{"formula": "BaMg2S3", "sg": "Immm", "case": "(010) surface, 12.9 Å film", "xc": "optB86b-vdW", "remark": "doubtful: it includes the strain energy of another functional's geometry", "surface energy γ [J m-2]": 0.60}
{"formula": "ordered In₀.₄Ga₀.₆P₀.₂Sb₀.₈", "sg": "No. 160", "case": "(11-20)-oriented surface, 6.5 Å film", "xc": "DFT-r2SCAN", "surface energy γ [J m-2]": 0.46}
{"formula": "WCuAl", "sg": "P3112", "case": "(0001) surface, 8.5 Å film", "xc": "DFT-r2SCAN", "surface energy γ [J m-2]": 1.78}
{"formula": "Sb4Se3Te3", "sg": "Immm", "case": "(100) surface, 8.5 Å film", "xc": "DFT-r2SCAN", "surface energy γ [J m-2]": 0.21}
{"formula": "VMo₂", "sg": "No. 63", "case": "(110)-oriented surface, 12.0 Å film", "xc": "DFT-PBEsol", "surface energy γ [J m-2]": 3.60}
{"formula": "Ca₂CdAsBi", "sg": "No. 36", "case": "(110)-oriented surface, 8.6 Å film", "xc": "DFT-HSE06", "surface energy γ [J m-2]": 0.74}
{"formula": "Sc₃RhGa₂", "sg": "No. 123", "case": "(110)-oriented surface, 9.3 Å film", "xc": "vdW-DF3-opt1", "remark": "doubtful: it includes the strain energy of another functional's geometry", "surface energy γ [J m-2]": 1.50}
{"formula": "Ni₅GeAs₂", "sg": "No. 71", "case": "(001)-oriented surface, 5.6 Å film", "xc": "DFT-HSE06", "remark": "doubtful: it includes the strain energy of another functional's geometry", "surface energy γ [J m-2]": 1.36}